Computed values

Calculations on NbIr3 (space group Pm-3m) (at 7.5 GPa) with r2SCAN yield a K_0 of 375 GPa.
With PET-OMAD-S (machine-learned potential), we obtain for ordered Sn0.125Ge0.125Si0.75 (space group R3m, #160) a formation energy from the elements of 0.07 eV atom⁻¹.
Calculations on Ga6P4SbAs (space group Pm) with PET-MAD-S 1.6+D3(BJ) (machine-learned potential) yield a K_0 of 72 GPa.
With r2SCAN, we obtain for Hf2SnSiO8 (space group I-4m2, #119) (ε_biax = -1% in the (001) plane) a strain energy per atom of 3.140 meV per atom and a mean in-plane stress (negative in compression) of -3.972 GPa.
With LDA, we obtain for intermetallic GdLaPd4 (space group F-43m, #216) (ε_biax = +2% in the (001) plane) a calculated energy gap of 0.00 eV.
With PBEsol, we obtain for akimotoite (MgSiO3) an energy difference ΔE with respect to the C2/m phase of -139.8 meV per atom.
With PBE, we obtain for Ti3MoCN (space group Imm2, #44) (-3% [010] uniaxial strain) a near-Fermi-level density of states (DOS, window half-width ≈ 0.2 eV) of 0.600 states/eV per atom, a strain energy per atom of 11.76 meV per atom and a uniaxial stress (+ tensile, − compressive) of -9.448 GPa.
Calculations on SrAl2TiO6 (space group R32) with MACE-MPA-0 (machine-learned potential) yield an average volume per atom of 10.4 Å^3/atom.